Calculations on TaW3S6Te2 [Imm2] with MACE-MPA-0 (machine-learned potential) (remark: doubtful: it includes the strain energy of another functional's geometry) yield a heat of formation of -0.66 eV atom⁻¹.
With HSE, we obtain for NiPtBa2Se6 [Fm-3m] (remark: doubtful: it includes the strain energy of another functional's geometry) a heat of formation of -0.82 eV atom⁻¹.
Calculations on Zn4Fe5Si [P4/mmm] with PET-OMat-S (machine-learned potential) yield a heat of formation of -0.06 eV atom⁻¹.
With HSE, we obtain for Cs2GeCl3Br [I4mm] (remark: doubtful: it includes the strain energy of another functional's geometry) a heat of formation of -1.54 eV atom⁻¹.
Calculations on NbBiSn2O6 [R3] with r2SCAN+rVV10 yield a heat of formation of -1.85 eV atom⁻¹.
Calculations on Sn2Be2P3Sb [C2] with vdW-DF2 yield a heat of formation of -0.16 eV atom⁻¹.
Calculations on Pd8SbP2 [C2/m] with HSE (remark: doubtful: it includes the strain energy of another functional's geometry) yield a heat of formation of -0.66 eV atom⁻¹.
With MACE-MPA-0 (machine-learned potential), we obtain for ordered Sc0.8In0.2N [I4/m] a heat of formation of -1.51 eV atom⁻¹.
Calculations on Mo2TaSe2Te4 [P3m1] with rev-vdW-DF2 yield a heat of formation of -0.43 eV atom⁻¹.
Calculations on Pt3LaB [P4mm] with GGA-PBEsol yield a heat of formation of -0.89 eV atom⁻¹.
With optPBE-vdW, we obtain for Bi2NiBa [Cmcm] (remark: doubtful: it includes the strain energy of another functional's geometry) a heat of formation of -0.49 eV atom⁻¹.
Calculations on Fe2NbZr2 [Immm] with BEEF-vdW yield a heat of formation of -0.13 eV atom⁻¹.
Calculations on Pt4Al [I4/m] with LDA (remark: doubtful: it includes the strain energy of another functional's geometry) yield a heat of formation of -0.46 eV atom⁻¹.
With r2SCAN+rVV10, we obtain for AgNi2InSb [P3m1] a heat of formation of -0.11 eV atom⁻¹.
With GGA-PBEsol, we obtain for In3NaP2Te2 [P-4m2] a heat of formation of -0.34 eV atom⁻¹.
Calculations on Mn3Co13 [Cmm2] with GGA-PBEsol (remark: doubtful) yield a heat of formation of 0.01 eV atom⁻¹.